Simulation summary

DFT-PBEsol predicts that Zn on the Cu site (ZnCu) in CuZrSiP [P4/nmm, No. 129] (1 out of 8) (remark: doubtful) has a ΔE_sub of 0.7 eV.
DFT-PBEsol predicts that the (110) surface of Nb5Ru3 [P4/mmm] (4.5 Å film) has a surface energy σ of 2.4 J/m^2.
DFT (r2SCAN) predicts that Zn on the In site (ZnIn) in In2Ba4O [I4_1/amd, No. 141] (1 out of 8) has a lattice parameter a of 5.497 Å, a unit cell dimension c of 30.80 Å, a mean dopant–neighbour distance over the 12 closest atoms of 3.747 Å and a change in average atomic volume of -0.612 %.
DFT-PBEsol predicts that O on the F site (OF) in TiHfF6 [Fm-3m, No. 225] (16.7% O doping) has an electronic density of states near the Fermi level (within about 0.4 eV) of 0.298 states/eV per atom, a spin polarisation near the Fermi level of 91.00 %, a net spin magnetic moment per cell of 1 μB and a maximum local spin moment of 0.675 μB.